First-principles data

Pb$_4$SSe$_2$Te [P$\bar{4}$m2] / PET-OMat-S (machine-learned potential) (remark: without LO-TO splitting) / maximum zone-center phonon frequency (no LO-TO splitting): 196 1/cm
barium orthovanadate [R$\bar{3}$m], uniaxial [1$\bar{1}$00] strain of -1.5% / DFT-PBEsol (remark: without LO-TO splitting) / maximum zone-center phonon frequency (no LO-TO splitting): 861 1/cm
W$_2$SeS$_2$Te [Cm], uniaxial [001] strain of +1% / rVV10 (remark: without LO-TO splitting) / maximum zone-center phonon frequency (no LO-TO splitting): 390 1/cm
NiInGe [F-43m] / optPBE-vdW (remark: without LO-TO splitting) / maximum zone-center phonon frequency (no LO-TO splitting): 176 1/cm